TaTe4 (tantalum tetratelluride) [#124] was studied in GGA-PBE, where its formation energy per atom equals -0.28 eV per atom.

Within revPBE+D3(BJ), the (10-11) surface of CaZn2As2 [P-3m1] (9.7 Å film) is found to have a VBM depth below vacuum of 4.33 eV.

Neutral hydrogen in an interstitial position (H_i) in ZrTaC2 [#166] (cell size N_atoms = 28) was studied in LDA, where its density of states within about 0.4 eV of the Fermi energy equals 0.269 states/eV per atom.

The (100) surface plane of In2GaP3 [#119] (8.1 Å thick layer) was studied in HSE06@PBE, where its VBM depth below vacuum equals 5.60 eV.

Within GGA-PBEsol, a neutral oxygen-site vacancy (V_O) (site 5 of 6) in ordered W0.75Mo0.25O3 [#75] (cell size N_atoms = 32) is found to have a maximum host-atom displacement of 0.510 Å.

A nitrogen dopant on a phosphorus site (N_P) in ordered InSb0.25P0.75 [#215] (1 in every 12 substituted) was studied in LDA (remark: doubtful: it includes the strain energy of another functional's geometry), where its substitution energy E_sub equals 0.58 eV.

Within rev-vdW-DF2, an ultrathin sheet of ordered GeTe0.5Se0.5 [#26] (4L) (remark: doubtful: the gap is so narrow that the bands may be inverted) is found to have a me* of 0.17 m_e.

Within MACE-MPA-0+D3(BJ) (machine-learned potential), ordered Cs0.5Rb0.5NiCl3 [#187] is found to have a formation energy per atom of -1.39 eV per atom.

A gold dopant on a copper site (Au_Cu) (next to 2 Al, 6 Cu and 4 Ni) in NiCu2Al [#10] (+3.6% biaxial strain in the (010) plane (indexed on the ordered cell), 12.5% Au doping) was studied in optB88-vdW, where its density of states within about 0.4 eV of the Fermi energy equals 0.444 states/eV per atom.

The (11-20) surface plane of ordered In0.5Ga0.5As0.5Sb0.5 [#160] (8.8 Å thick layer) was studied in GGA-PBE, where its γ_surf equals 0.28 J m⁻².

Within GGA-PBE, the (10-10) surface plane of HfZr2N3 [#164] (5.6 Å thick layer) is found to have a WF of 3.79 eV.

The (11-20) surface plane of MgHgZnTe3 [#156] (4.5 Å thick layer) was studied in GGA-PBEsol, where its average nearest-neighbor distance equals 2.652 Å, its separation of the film's two opposite outermost atomic planes equals 2.943 Å and its separation of the closest pair of atoms equals 2.563 Å.

A neutral oxygen-site vacancy (V_O) (next to 2 Re) in WReO6 [#123] (cell size N_atoms = 32) was studied in GGA-PBEsol, where its density of states within about 0.4 eV of the Fermi energy equals 0.263 states/eV per atom.

A sheet of PbSnO2 [P4/nmm] (4 layers) was studied in PBE+D3(BJ), where its cleavage energy equals 0.42 J m⁻².

The (001) surface plane of CrB-type nickel monoboride (7.4 Å thick layer) was studied in GGA-PBE (remark: doubtful: it includes the strain energy of another functional's geometry), where its γ_surf equals 2.61 J m⁻².

Within r²SCAN, an ultrathin sheet of InAlSTe2 is found to have a density of states within about 0.4 eV of the Fermi energy of 0.256 states/eV per atom.